DFT results

formula  space group  system  functional  remark  formation energy relative to the most stable Hf site in the extreme Ni-rich limit, where a native defect has zero formation energy [eV]  formation energy relative to the most stable Hf site in the extreme Si-rich limit, where a native defect has zero formation energy [eV]  formation energy relative to the most stable Hf site, at the midpoint of the chemical potential range [eV]
Ni1 Si1  No. 62  Hf dopant on a Si site  DFT (PBEsol)  not checked against measurements  0.00  1.35  0.00